{"formula": "P2Te2O9", "sg": "Cc, no. 9", "case": "substitutional C on the O site (CO), Wyckoff site 4a, x = 0.07, y = 0.09, z = 0.17", "xc": "r2SCAN with HSE06 band edges", "remark": "further charges may be stable", "0–0 transition energy for electron capture starting from charge state 0 [eV]": 2.54, "relaxation energy E_rel (electron capture, initial charge 0) [eV]": 1.21, "mean energy of the phonons coupled to electron capture by a center of charge 0 [meV]": 63, "Huang–Rhys factor (lower bound) for electron capture in the 0 charge state": 19.1, "classical barrier height Eb for radiationless electron capture at defect charge 0 [eV]": 0.36, "vertical emission energy for radiative electron capture by the 0 state [eV]": 1.33}
{"formula": "Y5Fe2Te2", "sg": "Cmcm, no. 63", "case": "(001) facet, Te-terminated, with Y beneath", "xc": "r2SCAN+rVV10", "workfunction [eV]": 3.78}
{"formula": "HfO2", "sg": "Pca21", "case": "B on O's site, site 4a at 0.13 0.43 0.36", "xc": "HSE", "remark": "further charges may be stable", "charge-state transition level (0/-1) referenced to the VBM [eV]": 4.20, "charge-state transition level (0/-1) under the CBM [eV]": 1.89, "charge-state transition level (-1/-3) referenced to the VBM [eV]": 4.57, "charge-state transition level (-1/-3) under the CBM [eV]": 1.51}
{"formula": "ordered CuAlTe0.5S1.5", "sg": "C2, no. 5", "case": "(001) facet, Cu-terminated, with Te beneath, from the bulk band edges", "xc": "HSE", "IP [eV]": 5.80}
{"formula": "ScB4", "sg": "P4/mbm, no. 127", "case": "(100) facet, ScB-terminated, with B beneath", "xc": "r²SCAN", "change in distance of the outermost B atoms from the slab midplane on relaxation [Å]": 0.01, "change in distance of the outermost Sc atoms from the slab midplane on relaxation [Å]": -0.21}
{"formula": "KSrCoH6", "sg": "F-43m", "case": "Ca on K's site", "xc": "HSE", "remark": "further charges may be stable", "charge-state transition level (+1/0) referenced to the VBM [eV]": 3.98, "charge-state transition level (+1/0) under the CBM [eV]": 0.40}
{"formula": "ordered ZnSiAs1.5P0.5", "sg": "C2, no. 5", "case": "substitutional Al on the Si site (AlSi)", "xc": "HSE", "charge-state transition level (0/-1) referenced to the VBM [eV]": 0.03, "charge-state transition level (0/-1) under the CBM [eV]": 1.76}
{"formula": "MgTiN2", "sg": "I4_1/amd, no. 141", "case": "(100) facet, MgTiN2-terminated, with MgTiN2 beneath", "xc": "r²SCAN", "surface energy σ [J m-2]": 1.10}
{"formula": "Hf2InN", "sg": "P6_3/mmc, no. 194", "case": "(10-10) facet, terminated by In (out of Hf2In), with 2 Hf (out of Hf2In) and 2 N beneath", "xc": "r²SCAN", "workfunction [eV]": 3.71}
{"formula": "Hg2PBrCl", "sg": "C2/m, no. 12", "case": "substitutional F on the Cl site (FCl), chemical potentials set by the host's decomposition products", "xc": "r2SCAN+rVV10 with HSE06 band edges", "defect formation energy at the valence band maximum (q = 0) [eV]": 1.05, "defect formation energy at the valence band maximum (q = -1) [eV]": 3.72, "defect formation energy at the valence band maximum (q = -2) [eV]": 5.02}
{"formula": "C10H8Dy2N4O14S", "sg": "C2/c, no. 15", "case": "N monovacancy (VN), Wyckoff position 8f (0.11, 0.29, 0.11), chemical potentials set by the host's decomposition products", "xc": "r2SCAN+rVV10 with HSE06 band edges", "defect formation energy at the valence band maximum (q = +1) [eV]": 2.60, "defect formation energy at the valence band maximum (q = 0) [eV]": 3.54, "defect formation energy at the valence band maximum (q = -1) [eV]": 6.92}
{"formula": "CoPdPt2O6", "sg": "Cmmm", "case": "(021) surface, ending in 2 O over O", "xc": "r2SCAN+U", "change in distance of the outermost O atoms from the slab midplane on relaxation [Å]": 0.04}
{"formula": "Ba2VO(PO4)2", "sg": "C2/c", "case": "(110) surface, ending in O over O and BaO", "xc": "r2SCAN+U", "change in distance of the outermost O atoms from the slab midplane on relaxation [Å]": -0.04}
{"formula": "LiYbCu2P2", "sg": "P-3m1", "case": "(01-11) surface, ending in half a plane of Li over Cu", "xc": "r²SCAN", "sphere-integrated magnetisation of the outermost ytterbium atoms [μ_B]": 0.36}
{"formula": "AgCuZnSnSe4", "sg": "I-4", "case": "Al on Sn's site, in the growth that favours it most", "xc": "r2SCAN+rVV10 with HSE06 band edges", "formation energy with the Fermi level at midgap [eV]": 0.36}
{"formula": "CdZn2Se3", "sg": "Cc, no. 9", "case": "(33-1) facet, CdZn2Se3-terminated, with CdZn2Se3 beneath, from the bulk band edges", "xc": "r2SCAN+rVV10", "electron affinity [eV]": 4.41}
{"formula": "C6H4Ag2N2O5", "sg": "P2_1/c, no. 14", "case": "H monovacancy (VH), on the 4e position, fractional coordinates 0.16, 0.51, 0.37", "xc": "HSE", "charge-state transition level (0/-1) referenced to the VBM [eV]": 1.36, "charge-state transition level (0/-1) under the CBM [eV]": 1.53}
{"formula": "ordered Mg0.8Hg0.2S", "sg": "R3m, no. 160", "case": "antisite Mg on the Hg sublattice (MgHg), under the most favorable growth conditions for the defect", "xc": "r2SCAN with HSE06 band edges", "remark": "Its formation energy is below zero at every Fermi level, so either the crystal takes up this defect in bulk, or a competing phase that would limit it isn't listed", "defect formation energy at the valence band maximum (q = +2) [eV]": 0.60, "defect formation energy at the valence band maximum (q = +1) [eV]": 0.39, "defect formation energy at the valence band maximum (q = 0) [eV]": -0.15, "defect formation energy at the valence band maximum (q = -1) [eV]": 2.73}
{"formula": "Ca2AlF7", "sg": "Pnma, no. 62", "case": "neutral Al monovacancy (VAl), at the Al-rich extreme", "xc": "r²SCAN", "formation energy [eV]": 17.84}
{"formula": "Y3Al5O12", "sg": "Ia-3d", "case": "N migration by the interstitial mechanism, garnet, charge -1", "xc": "HSE", "energy barrier for migration along [1 1 -1] [eV]": 1.08}
{"formula": "kyanite-type Al2GeO5", "case": "Al monovacancy (VAl), site multiplicity 2, Wyckoff letter i, coordinates 0.04, 0.32, 0.3", "xc": "r2SCAN with HSE06 band edges", "remark": "further charges may be stable", "full width at half maximum of the emission band at 300 K for electron capture at charge -2 [eV]": 0.79}
{"formula": "α-quartz SiO2", "sg": "P3221", "case": "C on Si's site next to Zr on Si's site", "xc": "PBE0", "remark": "C_Si–Zr_Si(-2) has rearranged away from the named sites; the host may rearrange around C_Si–Zr_Si(-2); some electrons of C_Si(-2) may be the host's own; the host may rearrange around C_Si(-2)", "complex binding energy ((C_Si–Zr_Si)^-2 formed from C_Si^-2 + Zr_Si^0, positive means attraction) [eV]": 2.72}
{"formula": "TlSbP2S6", "sg": "P2_1, no. 4", "case": "S monovacancy (VS), under growth conditions most conducive to the defect, on the 2a site at (0.09, 0.7, 0.23)", "xc": "r2SCAN+rVV10 with HSE06 band edges", "formation energy with the Fermi level at midgap [eV]": 0.73}
{"formula": "PrErH2Cl4", "sg": "P-6m2, no. 187", "case": "substitutional Mg on the Pr site (MgPr), chemical potentials set by the host's decomposition products", "xc": "r2SCAN+rVV10 with HSE06 band edges", "remark": "further charges may be stable", "formation energy with the Fermi level at midgap [eV]": 2.52}